{"formula": "Cs2AcYTe4", "sg": "Imm2", "xc": "PBEsol", "ΔH_mix relative to CsAcTe2 (P63/mmc) and CsYTe2 (P63/mmc) [meV/atom]": 13.44}